Computed values

- HfN (hafnium mononitride) [No. 225], interstitial He (He_i) diffusion: r2SCAN + harmonic transition-state theory (remark: not checked against measurements; most of the impurity would be trapped at vacancies, so a measured diffusivity would be lower) log10 of the diffusion coefficient in m²/s at 100 °C -21.0, log10 of the diffusion coefficient in m²/s at 400 °C -14.4, log10 of the diffusion coefficient in m²/s at 800 °C -11.3, diffusion activation energy Q (from the slope of the Arrhenius plot at 400 °C) 1.10 eV, log₁₀[D₀/(m² s⁻¹)] at 400 °C -6.2
- TiC (titanium monocarbide) [No. 225], interstitial I (I_i) diffusion, at the energy minimum I displaces one C atom and sits on its lattice site: r2SCAN + harmonic transition-state theory (remark: not checked against measurements; the small cell strains the interstitial, raising its energy; the small cell strains the saddle, raising its energy; a lower path may have been missed; most of the impurity would be trapped at vacancies, so a measured diffusivity would be lower) log10 of the diffusion coefficient in m²/s at 100 °C -84.0, log10 of the diffusion coefficient in m²/s at 400 °C -49.4, log10 of the diffusion coefficient in m²/s at 800 °C -33.3, diffusion activation energy Q (from the slope of the Arrhenius plot at 400 °C) 5.76 eV, log₁₀[D₀/(m² s⁻¹)] at 400 °C -6.3
- Pd2Si (palladium silicide) [No. 189], interstitial C (C_i) diffusion, along [001], the fastest diffusion direction: r2SCAN+rVV10 + harmonic transition-state theory on rescaled r2SCAN geometries and vibrations (remark: not checked against measurements; one saddle of the network is mostly a move of host atoms, with an assumed prefactor; one hop wasn't confirmed by a DFT saddle, so a barrier may be higher) log10 of the diffusion coefficient in m²/s at 100 °C -25.2, log10 of the diffusion coefficient in m²/s at 400 °C -16.8, log10 of the diffusion coefficient in m²/s at 800 °C -12.9, diffusion activation energy Q (from the slope of the Arrhenius plot at 400 °C) 1.39 eV, log₁₀[D₀/(m² s⁻¹)] at 400 °C -6.4
- Ni2Si (dinickel silicide) [No. 62], interstitial P (P_i) diffusion, in its stable configuration P displaces Si and occupies its site, along [010], where diffusion is fastest: r2SCAN+rVV10 + harmonic transition-state theory on rescaled r2SCAN geometries and vibrations (remark: not checked against measurements; the lowest interstitial has a host atom off its site, which may take a high barrier to reach; in the undisturbed crystal it would dissolve less, bind to vacancies more strongly and perhaps move faster; the small cell strains the saddle, raising its energy; most of the impurity would be trapped at vacancies, so a measured diffusivity would be lower; reaching this path from the most stable site may cost more) log10 of the diffusion coefficient in m²/s at 100 °C -18.2, log10 of the diffusion coefficient in m²/s at 400 °C -12.8, log10 of the diffusion coefficient in m²/s at 800 °C -10.3, diffusion activation energy Q (from the slope of the Arrhenius plot at 400 °C) 0.90 eV, log₁₀[D₀/(m² s⁻¹)] at 400 °C -6.1